When the (11-20) surface of Co4NiCu [P3m1] (7.4 Å film) is calculated with DFT-PBEsol, the total magnetic moment per atom is 1.25 μB per atom.

When HfFeGe [I4/mmm, No. 139] is calculated with DFT-r2SCAN, the total magnetic moment per atom is 0.69 μB per atom.

We ran DFT-r2SCAN on an Y₂CoSi₂(010) slab [C2/m, No. 12] (8.2 Å thick layer) and found that its total magnetic moment per atom is 0.13 μB per atom.

We ran DFT-PBEsol on Ce2Pd4CuGa3 [P-4m2] and found that its total magnetic moment per atom is 0.15 μB per atom.

We ran DFT-PBEsol on Cs₂TlMnCl₆ [Fm3̄m, No. 225] and found that its total magnetic moment per atom is 0.40 μB per atom.

We ran DFT-r2SCAN on TiAlCu₃ [R3m, No. 160] and found that its total magnetic moment per atom is 0.10 μB per atom.

We ran DFT-PBEsol on a Fe₄Co₃(100) slab [I4/mmm, No. 139] (4.2 Å thick layer) and found that its total magnetic moment per atom is 2.39 μB per atom.

When a slab cut parallel to the (100) plane of Ir₂CoZn (t ≈ 9 Å, outermost Co atoms replaced with Ni) is calculated with DFT-r2SCAN (remark: doubtful), the total magnetic moment per atom is 0.21 μB per atom.

When Mn₂CoO₆ [C2/m, No. 12] is calculated with rVV10 (remark: not the ground state), the total magnetic moment per atom is 0.73 μB per atom.

When the (110) surface of FePt4Ni4 [I4/mmm] (11.1 Å film) is calculated with DFT-r2SCAN, the total magnetic moment per atom is 0.91 μB per atom.

We ran DFT-r2SCAN on CoPt5 [Cmmm] and found that its total magnetic moment per atom is 0.61 μB per atom.

When the (001) surface of GdBi [Fm-3m] (12.6 Å film) is calculated with DFT-HSE06, the total magnetic moment per atom is 3.51 μB per atom.